First-principles data

ωB97X-D3(BJ) gives the product complex of the gas-phase ligand exchange Cu(acac)2 + Si2H6 → CuH(acac) + CH3C(O)CHC(CH3)OSiH2SiH3 (doublet; acac: acetylacetonate) a net spin population on the first reactant's atoms of 0.73.